DFT results

one W atom adsorbed on Ta(110) containing 25 at.% W in the topmost layer | transition-state theory on PBEsol with r2SCAN+rVV10's prefactor (remark: not checked against measurements; the added element's arrangement is assumed) | hopping rate per path in the easiest direction at 25 °C: 2.2e-12 s⁻¹ | hopping rate per path in the easiest direction at 100 °C: 1.5e-07 s⁻¹ | hopping rate per path in the easiest direction at 250 °C: 0.048 s⁻¹ | hopping rate per path in the easiest direction at 400 °C: 54 s⁻¹
lone Pb ad-atom on Au(111) | transition-state theory on PBEsol with r2SCAN+rVV10's prefactor (remark: the same calculation in r2SCAN+rVV10 missed its lab check on barriers; only a scale, as the barrier is under 3 kT) | hopping rate per path in the easiest direction at 250 °C: 1.1e+11 s⁻¹ | hopping rate per path in the easiest direction at 400 °C: 1.9e+11 s⁻¹